Calculated properties

- trigonal nickel perrhenate [P-3m1, No. 164]: r2SCAN+U+rVV10 ΔH_f -1.70 eV/atom
- tetragonal BaLi2Se4Sn [I-42m, No. 121]: r2SCAN meta-GGA ΔH_f -1.37 eV/atom
- monoclinic La2O11Si2Ti2 [C2/m, No. 12]: r2SCAN meta-GGA ΔH_f -3.38 eV/atom
- monoclinic Ni2Pt [C2/m, No. 12]: r2SCAN meta-GGA ΔH_f -0.08 eV/atom
- rhombohedral barium hexafluorotitanate [R-3m, No. 166]: r2SCAN meta-GGA ΔH_f -3.97 eV/atom
- tetragonal Be8Mg7S16Tl [P-4, No. 81]: r2SCANh ΔH_f -1.30 eV/atom
- K5Pb3AuI12 [Pm]: r2SCAN meta-GGA ΔH_f -1.12 eV/atom
- orthorhombic Nb4O5 [Cmmm, No. 65]: r2SCAN meta-GGA ΔH_f -2.39 eV/atom